DFT results

According to PET-OMAD-S (machine-learned potential), Mg2Ag3In (Cmmm) has a formation energy of -0.19 eV per atom. According to MACE-MPA-0 (machine-learned potential), Mn5Si (P4/mmm) has a formation energy of -0.19 eV per atom.